When MgRuSn4 (I4/mcm) is calculated with r²SCAN, the ε_1 at 633 nm is 9.7 and the imaginary part of the dielectric constant at a wavelength of 633 nm is 29.